hexagonal close-packed Re, Mo on a lattice site, on 1 of 36 sublattice sites / LDA / DOS within ~0.4 eV of E_F: 0.853 states/eV per atom